Computed values

We ran transition-state theory on PBEsol with r2SCAN+rVV10's prefactor on a single Ru adatom on Cu(100) with Ag in a quarter of its top layer (remark: not checked against measurements; the adatom is metastable, as it's lower once it enters or rearranges the surface; the added element's arrangement is assumed; the prefactor is assumed, and may be tenfold off) and found that its adatom-surface atom exchange rate per path at 25 °C is 1.9e+07 s⁻¹, its adatom-surface atom exchange rate per path at 100 °C is 2.2e+08 s⁻¹, its adatom-surface atom exchange rate per path at 250 °C is 3.8e+09 s⁻¹ and its adatom-surface atom exchange rate per path at 400 °C is 1.8e+10 s⁻¹.